Simulation summary

Within HSE06 hybrid DFT, ordered Cs0.5Rb1.5Se (P-4m2) is found to have a maximum zone-centre phonon frequency ω_max of the modelled cell of 106.6 cm⁻¹.